Calculated properties

the gas-phase dissociation NbOF⁻ → NbO⁻ + F | ωB97M-V//ωB97X-D3(BJ) (remark: not checked against measurements; a ground state's spin is unsure) | energy of dissociation at 0 K: 6.10 eV
gas-phase dissociation tBuCHO⁺ → (CH3)3CCO + H⁺, parent molecule: 2,2-dimethylpropanal | ωB97M-V//ωB97X-D3(BJ) (remark: not checked against measurements) | energy of dissociation at 0 K: 7.86 eV
reaction Sc(NCO)3⁺(g) → Sc(NCO)2⁺(g) + NCO(g) | ωB97M-V//ωB97X-D3(BJ) (remark: not checked against measurements) | energy of dissociation at 0 K: 1.58 eV
the gas-phase dissociation BBr2(SH)⁺ → BBr2⁺ + SH | ωB97M-V//ωB97X-D3(BJ) (remark: not checked against measurements) | energy of dissociation at 0 K: 1.48 eV
bond cleavage in isolated MoO2(NH2)2⁻ giving MoO2(NH2) + NH2⁻ | ωB97M-V//ωB97X-D3(BJ) (remark: not checked against measurements) | energy of dissociation at 0 K: 4.23 eV
removal of one neutral fluorine atom from gaseous CFCl2⁻ to leave CCl2⁻ | ωB97M-V//ωB97X-D3(BJ) (remark: not checked against measurements) | energy of dissociation at 0 K: 4.69 eV
the gas-phase dissociation SiMe2F⁻ → SiMeF + CH3⁻ | ωB97M-V//ωB97X-D3(BJ) (remark: not checked against measurements) | energy of dissociation at 0 K: 3.39 eV
gas-phase dissociation InMe(dmae)⁺ → InMe⁺ + dmae, dmae: 2-dimethylaminoethoxo | ωB97M-V//ωB97X-D3(BJ) (remark: not checked against measurements) | energy of dissociation at 0 K: 4.33 eV
the gas-phase dissociation WF(NH2)⁺ → W(NH2)⁺ + F | ωB97M-V//ωB97X-D3(BJ) (remark: not checked against measurements) | energy of dissociation at 0 K: 5.49 eV
gas-phase dissociation HfCp2Br⁻ → HfCp2⁻ + Br | ωB97M-V//ωB97X-D3(BJ) (remark: not checked against measurements) | energy of dissociation at 0 K: 5.16 eV
removal of one neutral hydrogen atom from gaseous InHCl2⁻ to leave InCl2⁻ | ωB97M-V//ωB97X-D3(BJ) (remark: not checked against measurements) | energy of dissociation at 0 K: 1.29 eV
gas-phase dissociation Ti(OiPr)⁺ → Ti + OiPr⁺ (rearranged) | ωB97M-V//ωB97X-D3(BJ) (remark: not checked against measurements; a ground state's spin is unsure) | energy of dissociation at 0 K: 3.52 eV
reaction WO2I⁺(g) → WO2⁺(g) + I(g) | ωB97M-V//ωB97X-D3(BJ) (remark: not checked against measurements) | energy of dissociation at 0 K: 2.94 eV
gas-phase dissociation Mo(NtBu)Me⁻ → MoMe⁻ + NtBu | ωB97M-V//ωB97X-D3(BJ) (remark: not checked against measurements) | energy of dissociation at 0 K: 4.47 eV
reaction AlCl(PH3)⁺(g) → AlCl⁺(g) + PH3(g) | ωB97M-V//ωB97X-D3(BJ) (remark: not checked against measurements) | energy of dissociation at 0 K: 1.64 eV
the gas-phase dissociation GeF2(NH2)⁺ → GeF2 + NH2⁺ | ωB97M-V//ωB97X-D3(BJ) (remark: not checked against measurements) | energy of dissociation at 0 K: 3.90 eV
the gas-phase dissociation BiPh2⁺ → BiPh⁺ + Ph | ωB97M-V//ωB97X-D3(BJ) (remark: not checked against measurements) | energy of dissociation at 0 K: 2.78 eV
reaction Ir(CO)4⁺(g) → Ir(CO)3(g) + CO⁺(g) | ωB97M-V//ωB97X-D3(BJ) (remark: not checked against measurements) | energy of dissociation at 0 K: 8.85 eV
reaction HfF2Cl2⁺(g) → HfFCl2⁺(g) + F(g) | ωB97M-V//ωB97X-D3(BJ) (remark: not checked against measurements) | energy of dissociation at 0 K: 3.17 eV
gas-phase dissociation SbHMe⁺ → SbH⁺ + CH3 | ωB97M-V//ωB97X-D3(BJ) (remark: not checked against measurements) | energy of dissociation at 0 K: 2.82 eV
fragmentation pathway [BHF]⁺ → BH + [F]⁺ (gas phase) | ωB97M-V//ωB97X-D3(BJ) (remark: not checked against measurements) | energy of dissociation at 0 K: 15.89 eV
the gas-phase dissociation Mg(NH2)(NEtMe)⁺ → Mg(NH2) + NEtMe⁺ (rearranged) | ωB97M-V//ωB97X-D3(BJ) (remark: not checked against measurements) | energy of dissociation at 0 K: 1.08 eV
gas-phase dissociation PMe2(SMe)⁻ → PMe2⁻ + SMe | ωB97M-V//ωB97X-D3(BJ) (remark: not checked against measurements; the ion is at best metastable) | energy of dissociation at 0 K: 1.74 eV
loss of I⁻ from gaseous RuI2(CO)3⁻ to give RuI(CO)3 | ωB97M-V//ωB97X-D3(BJ) (remark: not checked against measurements) | energy of dissociation at 0 K: 1.82 eV
gas-phase dissociation GeH2(OH2)⁺ → GeH2⁺ (as loosely held pieces) + H2O | ωB97M-V//ωB97X-D3(BJ) (remark: not checked against measurements) | energy of dissociation at 0 K: 1.50 eV
the gas-phase dissociation MoCp(allyl)(CO)2⁻ (rearranged) → Mo(allyl)(CO)2 + Cp⁻ | ωB97M-V//ωB97X-D3(BJ) (remark: not checked against measurements; a ground state's spin is unsure) | energy of dissociation at 0 K: 3.33 eV
removal of one neutral sulfur atom from gaseous MoSF2⁻ to leave MoF2⁻ | ωB97M-V//ωB97X-D3(BJ) (remark: not checked against measurements; a ground state's spin is unsure) | energy of dissociation at 0 K: 5.43 eV
gas-phase dissociation AlMe2(OSiH3)⁺ → AlMe2⁺ + SiH3O | ωB97M-V//ωB97X-D3(BJ) (remark: not checked against measurements) | energy of dissociation at 0 K: 2.75 eV
gas-phase dissociation Si2H5(NiPr2)⁺ → SiH3SiH2N(CH(CH3)2)CHCH3⁺ + CH3, parent molecule: (diisopropylamino)disilane | ωB97M-V//ωB97X-D3(BJ) (remark: not checked against measurements) | energy of dissociation at 0 K: 0.96 eV
fragmentation [GeH]⁺ → [Ge]⁺ + H (gas phase) | ωB97M-V//ωB97X-D3(BJ) (remark: not checked against measurements) | energy of dissociation at 0 K: 2.78 eV
gas-phase dissociation EtCOMe⁺ → CH3CH2C(O)CH2 + H⁺, parent molecule: 2-butanone | ωB97M-V//ωB97X-D3(BJ) (remark: not checked against measurements) | energy of dissociation at 0 K: 8.15 eV
removal of one neutral bromine atom from gaseous PH2Br⁻ to leave PH2⁻ | ωB97M-V//ωB97X-D3(BJ) (remark: not checked against measurements) | energy of dissociation at 0 K: 2.39 eV